First-principles data

crystal, symmetry, case, theory, remark, result
zinc-blende GaAs, F-43m, "neutral As vacancy, 32-atom cell", PBEsol, doubtful, cell spin magnetic moment 0.333 Bohr magnetons; maximum spin magnetic moment on a single atom 0.035 Bohr magnetons
tin nitride (Sn₃N₄), "P31c, #159", "Ga at the Sn position (Ga_Sn) (site 1 of 2), 1 in 12", r²SCAN, doubtful, cell spin magnetic moment 0.499 Bohr magnetons; maximum spin magnetic moment on a single atom 0.134 Bohr magnetons
silicon (Si), "I4̄3m, #217", "substitutional Ga (Ga_Si) (site 2 of 4), 1 in 46", SCC-DFTB (tight binding), -, cell spin magnetic moment 0.983 Bohr magnetons; maximum spin magnetic moment on a single atom 0.137 Bohr magnetons
ScIn2AlN4, P-42m, "Cd substituting for In, 6.25% Cd", PBE, -, cell spin magnetic moment 1 Bohr magnetons; maximum spin magnetic moment on a single atom 0.114 Bohr magnetons
ordered AlSe₀.₅S₀.₅, "P6̄m2, #187", "neutral Al monovacancy (V_Al) (next to 1 Al and 3 S), under +1.5% of biaxial strain in the (0001) plane (on the ordered crystal's own axes), 32-atom cell", PBE+D3(BJ), doubtful, cell spin magnetic moment 1 Bohr magnetons
SiO2, P1, "Sb substituting for Si (site 3 of 4), 1 in 8", r²SCAN, -, cell spin magnetic moment 1 Bohr magnetons; maximum spin magnetic moment on a single atom 0.244 Bohr magnetons
calcium molybdate (CaMoO₄), "I4₁/a, #88", "Ta at the Mo position (Ta_Mo), 10% Ta", LDA, -, cell spin magnetic moment 1 Bohr magnetons; maximum spin magnetic moment on a single atom 0.093 Bohr magnetons
WMo₃S₄Se₄, "P3m1, #156", "neutral Mo monovacancy (V_Mo) (site 1 of 3), 36-atom cell", PBE+D3(BJ), doubtful, cell spin magnetic moment 0.159 Bohr magnetons; maximum spin magnetic moment on a single atom 0.055 Bohr magnetons
tantalum pentoxide (Ta₂O₅), "Cmmm, #65", "N at the O position (N_O) (site 3 of 3), 20% N", LDA, doubtful, cell spin magnetic moment 0.143 Bohr magnetons; maximum spin magnetic moment on a single atom 0.081 Bohr magnetons
ZnCdAl4O8, F-43m, "neutral Cd-on-Al antisite, 28-atom cell", r²SCAN, doubtful, cell spin magnetic moment 1 Bohr magnetons
Si₂CO₆, "C2, #5", "N at the O position (N_O) (site 1 of 3), 16.7% N", r²SCAN, -, cell spin magnetic moment 1 Bohr magnetons; maximum spin magnetic moment on a single atom 0.428 Bohr magnetons
ordered Hf₀.₅Ti₀.₅O₂, "Pmc2₁, #26", "N at the O position (N_O) (next to 2 Ti), 6.25% N", PBEsol, -, cell spin magnetic moment 1 Bohr magnetons; maximum spin magnetic moment on a single atom 0.496 Bohr magnetons
MgZn₂S₃, "R3m, #160", "Cu at the Zn position (Cu_Zn) (site 1 of 2), 1 in 8", PBEsol, doubtful, cell spin magnetic moment 0.492 Bohr magnetons; maximum spin magnetic moment on a single atom 0.178 Bohr magnetons
nickel cobalt sulfide (NiCo₂S₄), "I4₁/amd, #141", "neutral Ni on the S site (Ni_S), 28-atom cell", PBEsol, doubtful, cell spin magnetic moment 0.024 Bohr magnetons; maximum spin magnetic moment on a single atom 0.011 Bohr magnetons
LiCaIrH₆, "F4̄3m, #216", "Cd at the Li position (Cd_Li), 1 in 4", r²SCAN, "doubtful: the moment doesn't fit the electron count, so bands are partly filled on this k-mesh", cell spin magnetic moment 0.756 Bohr magnetons; maximum spin magnetic moment on a single atom 0.141 Bohr magnetons
MgCd2ZnS4, P3m1, "Mn substituting for Zn, 1 in 4", PBEsol, -, cell spin magnetic moment 5 Bohr magnetons; maximum spin magnetic moment on a single atom 4.020 Bohr magnetons